Simulation summary

With r²SCAN+U+rVV10, we obtain for triclinic Fe<sub>12</sub>O<sub>13</sub> (space group P1) a net magnetic moment of 0.00 μB per atom. Calculations on rhombohedral Rb<sub>3</sub>YIrO<sub>6</sub> (space group R-3c) with HSE06 yield a calculated band gap of 2.20 eV.